At the r2SCAN meta-GGA level, Cr₅Mo₄ [#139] shows a density of 8.39 g/cm³, an energy above competing phases of 121 meV/atom, a cohesive energy of 4.32 eV/atom and a states at Fermi level of 0.27 per eV per atom.
At the r2SCAN meta-GGA level, LuIr2Si [I41/amd] shows a density of 14.04 g/cm³, an energy above competing phases of -21 meV/atom, a cohesive energy of 6.88 eV/atom and a states at Fermi level of 0.38 per eV per atom.
At the r2SCAN+U level, SrFe2O6 [P-31m] shows a density of 4.39 g/cm³ and an energy above competing phases of 94 meV/atom.
According to r2SCAN meta-GGA, Ni₇GeAs₂ [#62] has a density of 8.59 g/cm³, an energy above competing phases of 121 meV/atom, a cohesive energy of 4.35 eV/atom and a states at Fermi level of 0.50 per eV per atom.
At the r2SCAN meta-GGA level, α-germanium(II) telluride shows a density of 5.95 g/cm³, an energy above competing phases of 35 meV/atom and a cohesive energy of 3.10 eV/atom. In experiments on it, the density is 6.14 g/cm³ and the cohesive energy is 589 kJ/mol (heats of formation).
At the vdW-DF-cx level, bismuth oxyselenide [#139] shows a density of 9.56 g/cm³ and an energy above competing phases of -74 meV/atom.
According to r2SCAN meta-GGA, Sc₅CN₄ [#87] has a density of 4.18 g/cm³, an energy above competing phases of 101 meV/atom, a cohesive energy of 6.45 eV/atom and a states at Fermi level of 0.28 per eV per atom.
According to r2SCAN+U, O3-lithium chromite has a density of 4.33 g/cm³ and an energy above competing phases of -139 meV/atom.
According to r2SCAN+U, TiCrO₄ [#65] has a density of 4.51 g/cm³, an energy above competing phases of 52 meV/atom and a states at Fermi level of 0.09 per eV per atom.
At the r2SCAN meta-GGA level, FeV₂Si [#40] shows a density of 6.40 g/cm³, an energy above competing phases of 49 meV/atom and a states at Fermi level of 0.67 per eV per atom.
According to r2SCAN meta-GGA, titanium(IV) carbonate [#14] has a density of 2.67 g/cm³, an energy above competing phases of 47 meV/atom and a cohesive energy of 6.08 eV/atom.
According to r2SCAN meta-GGA, AuPrGe [#186] has a density of 9.79 g/cm³, an energy above competing phases of -43 meV/atom and a states at Fermi level of 0.28 per eV per atom.
At the r2SCAN meta-GGA level, Al2GeTe [I-42d] shows a density of 3.95 g/cm³, an energy above competing phases of -5 meV/atom and a cohesive energy of 3.60 eV/atom.
At the r2SCAN+rVV10 level, CuAu-ordered InGaP2 [P-4m2] shows a density of 4.51 g/cm³, an energy above competing phases of 28 meV/atom and a cohesive energy of 3.60 eV/atom.
According to r2SCAN meta-GGA, Ag₂BaSiS₄ [#23] has a density of 4.56 g/cm³, an energy above competing phases of -26 meV/atom and a cohesive energy of 4.10 eV/atom.
At the r2SCAN meta-GGA level, PuSn2 [I41/amd] shows a density of 10.16 g/cm³, an energy above competing phases of 10 meV/atom, a cohesive energy of 3.74 eV/atom and a states at Fermi level of 0.95 per eV per atom.